DFT results

Within TASK, Sn2OF5 in C2/m is found to have a calculated Eg,dir^TASK − Eg,fund^TASK of 0.55 eV.
Within TASK, cubic perovskite KPaO3 is found to have a calculated Eg,dir^TASK − Eg,fund^TASK of 0.18 eV.
MgZn2Te3 in Cc was studied in TASK, where its calculated Eg,dir^TASK − Eg,fund^TASK equals 0.00 eV.
tetragonal Li2MgSiSe4 in I-4 was studied in TASK, where its calculated Eg,dir^TASK − Eg,fund^TASK equals 0.00 eV.
Within TASK, Zn2GeS4 in I-4 is found to have a calculated Eg,dir^TASK − Eg,fund^TASK of 0.07 eV.